alpha-quartz silica (No. 154), substitutional B on the Si site adjacent to substitutional C on the O site (BSi–CO), defect charge +1, C1 point symmetry; PBEsol at r²SCAN's lattice; mean distance from B to 2 O neighbours (for the defect's B): 1.342 Å; bond length C-O (at the defect): 1.279 Å